Calculated properties

| crystal | space group | case | method | calculated band gap E_g [eV] |
|---|---|---|---|---|
| CaAuMnSi2 | I-4m2 | - | PBEsol+DMFT | 0.00 |
| Mg6O7Zn | No. 139 | +1.6% biaxial strain parallel to (110) | DFT-HSE06 | 4.55 |
| AgTiZr | No. 107 | - | DFT-HSE06 | 0.00 |
| CdSe2Te2Zn3 | No. 160 | +2.25% strain applied along the [11-20] axis | DFT-HSE06 | 0.84 |